Calculated properties

Compound & Space group & Functional & Remark & Mixing energy relative to GeS2 and SiS2 in the Fdd2 structure [meV atom⁻¹] \\
\hline
Si5GeS12 & C2 & HSE06 & doubtful: it includes the strain energy of another functional's geometry & -1.262 \\